Formula, Symmetry, Case, Functional, Interstitial H migration barrier along the lowest-energy path [eV]
ZrTa2C3, "Immm, orthorhombic", "ion: H, by: interstitial, directions: 1", "r2SCAN (on a learned potential's structures, which DFT didn't relax again where its forces were small, with any size correction from that potential's own relaxations)", 0.47